DFT results

Calculations on interstitial H in YCu2ScTeSe3 (Pm) with r2SCAN, against HSE06's band edges yield a donor ionisation energy (E<sub>C</sub> − E<sub>D</sub>) of 0.63 eV, a distance of the deepest charge transition level from the closer band edge of 0.49 eV, an energy of the defect's acceptor level (E<sub>VBM</sub> = 0) of 0.49 eV and a formation energy of H_i⁺ at the VBM of 1.28 eV. Calculations on Cu at an interstitial site (Cu<sub>i</sub>) in orthorhombic beryllium silicon nitride (Pna2<sub>1</sub>) with r2SCAN, against HSE06's band edges yield a donor ionisation energy (E<sub>C</sub> − E<sub>D</sub>) of 1.01 eV and a distance of the deepest charge transition level from the closer band edge of 1.06 eV. Calculations on Se vacancy in Na3Y4AgSe6S2 (R-3m) with r2SCAN, against HSE06's band edges yield a donor ionisation energy (E<sub>C</sub> − E<sub>D</sub>) of 1.46 eV and a distance of the deepest charge transition level from the closer band edge of 1.22 eV. Calculations on Mg on In's site in Ba2BiInS5 (Pnma) with r2SCAN+rVV10, against HSE06's band edges yield a donor ionisation energy (E<sub>C</sub> − E<sub>D</sub>) of 2.22 eV, a magnesium acceptor depth relative to the valence band edge of 0.70 eV and a distance of the deepest charge transition level from the closer band edge of 0.70 eV. Calculations on a C substitutional on N (CN) in Zn<sub>3</sub>Ga<sub>4</sub>Al<sub>3</sub>Ge<sub>3</sub>N<sub>13</sub> (C222<sub>1</sub>) with r2SCAN, against HSE06's band edges yield a donor ionisation energy (E<sub>C</sub> − E<sub>D</sub>) of 3.09 eV, a distance of the deepest charge transition level from the closer band edge of 1.55 eV and an acceptor transition level of the dopant relative to the valence-band maximum of 1.55 eV. Calculations on a P substitutional on S (PS) in Nd<sub>3</sub>MgAlS<sub>7</sub> (P6<sub>3</sub>) with r2SCAN, against HSE06's band edges (remark: 4f levels left out) yield a donor ionisation energy (E<sub>C</sub> − E<sub>D</sub>) of 2.28 eV, an acceptor transition level of the dopant relative to the valence-band maximum of 1.18 eV and a distance of the deepest charge transition level from the closer band edge of 1.18 eV. With r2SCAN, against HSE06's band edges, we obtain for Cl at an interstitial site (Cl<sub>i</sub>) in BeAl<sub>2</sub>SiN<sub>4</sub> (I-4) a donor ionisation energy (E<sub>C</sub> − E<sub>D</sub>) of 0.69 eV and a distance of the deepest charge transition level from the closer band edge of 1.18 eV. With r2SCAN, against HSE06's band edges, we obtain for H at an interstitial site (H<sub>i</sub>) in AgCu<sub>2</sub>TaTe<sub>2</sub>S<sub>2</sub> (P222) a donor ionisation energy (E<sub>C</sub> − E<sub>D</sub>) of 1.23 eV, an energy of the defect's acceptor level (E<sub>VBM</sub> = 0) of 0.96 eV, a distance of the deepest charge transition level from the closer band edge of 0.96 eV and a formation energy of H_i⁺ at the VBM of 1.35 eV.